DFT results

Task: estimate the BEEF-vdW result for ordered Mg$_{1.5}$Zn$_{0.5}$VO$_{4}$ (space group R$\bar{3}$m, No. 166).
Answer: net spin moment 0.1 μB per atom

Task: estimate the HSE06 hybrid DFT result for MgIrZn (space group I4mm, No. 107).
Answer: D(E) averaged from about 0.2 eV below to about 0.2 eV above E$_{F}$ 0.205 states/eV per atom and mean Fermi velocity ⟨v$_{F}$⟩ 9.363 10⁵ m/s

Task: estimate the rev-vdW-DF2 result for Te substituting for W in WAs2 (space group C2/m) (1 in 12) (remark: doubtful: it includes the strain energy of another functional's geometry).
Answer: substitutional energy 2.9 eV

Q: What does HSE06 hybrid DFT give for the (100) surface of La2ScTe2S2 (space group I4/mmm) (7.2 Å film)?
A: The calculated electronic band gap is 0.0 eV.

Q: What does HSE06 hybrid DFT give for a neutral Sn-on-Al antisite in SnAl2O4 (space group Ama2) (42-atom cell, from the pure elements)?
A: The E$_{f}$ is 6.0 eV.

Task: estimate the N12 result for Ru$_{Ti}^{×}$ (site 3 of 3) in Ti$_{3}$Ta$_{2}$NbRu$_{6}$ (space group P4mm, No. 99) (24-atom cell).
Answer: D(E) averaged from about 0.4 eV below to about 0.4 eV above E$_{F}$ 0.903 states/eV per atom

Task: estimate the r2SCAN meta-GGA result for the (010) surface of Ag3BrI2 (space group Imm2) (13.5 Å film).
Answer: calculated E$_{g}$^dir 1.995 eV

Task: estimate the r2SCAN+D3(BJ) result for Cl substituting for S (site 2 of 6) in NbSn4S6Se4 (space group P3m1) (1 in 24).
Answer: a-axis lattice constant 3.674 angstrom, unit-cell parameter c 30.26 angstrom, doped-site bond distance d$_{avg}$, averaged over the 3 nearest neighbours 2.732 angstrom and ΔV$_{atom}$/V$_{atom}$ 0.455 %

Q: What does r2SCAN+rVV10 give for v$_{Pt}^{×}$ in Pt$_{2}$Pd$_{3}$Cu (space group P4/mmm, No. 123) (54-atom cell)?
A: The D(E) averaged from about 0.4 eV below to about 0.4 eV above E$_{F}$ is 1.257 states/eV per atom.

Q: What does r2SCAN meta-GGA give for ZrSn$_{3}$S$_{4}$Se$_{4}$ (space group C2/m, No. 12)?
A: The a-axis lattice constant is 13.08 angstrom, the b is 7.506 angstrom, the unit-cell parameter c is 7.694 angstrom and the angle between the a and c axes of the conventional cell is 125.9 °.

Q: What does HSE06 hybrid DFT give for a (110)-oriented surface of rubidium aluminate (space group I$\bar{4}$2d, No. 122) (15.8 Å film)?
A: The ionisation energy is 5.6 eV.

Q: What does r2SCAN meta-GGA give for Y5AuSe4 (space group I4/m)?
A: The formation energy from the elements is -1.9 eV atom⁻¹.

Q: What does r2SCAN+SOC give for a (110)-oriented surface of RuRh$_{4}$Al$_{5}$ (space group P4/mmm, No. 123) (6.3 Å film)?
A: The calculated electronic band gap is 0.0 eV.

Task: estimate the r2SCAN meta-GGA result for Mg$_{4}$Pd$_{3}$Au (space group R$\bar{3}$m, No. 166).
Answer: a-axis lattice constant 4.501 angstrom, unit-cell parameter c 22.07 angstrom, mass density 7.890 g/cc, ⟨d$_{NN}$⟩ 2.726 angstrom and minimum distance between any two atoms 2.718 angstrom

Task: estimate the PBEsol+SOC result for LaPd$_{2}$Rh$_{2}$Hg (space group Imm2, No. 44) (remark: doubtful: it includes the strain energy of another functional's geometry).
Answer: enthalpy of mixing ΔH$_{mix}$ from the F$\bar{4}$3m end members LaPd$_{4}$Hg and LaRh$_{4}$Hg 35.12 meV atom⁻¹

Q: What does MEAM (force field) give for VNi$_{3}$ (space group P6$_{3}$/mmc, No. 194) (remark: without LO-TO splitting)?
A: The top zone-centre optical mode is 417 1/cm.